DFT results

We ran DFT-r2SCAN on Al at the Σ3 (112) symmetric tilt boundary with a [1-10] tilt axis in fcc rhodium (on Rh sites, solute coverage 1.41 atoms/nm²) and found that its d<sub>min</sub>(Al-Rh) is 2.57 Å, its net Bader charge of the Al solute atom is 2.12 e and its change in grain boundary normal expansion with respect to the clean boundary is -0.01 Å.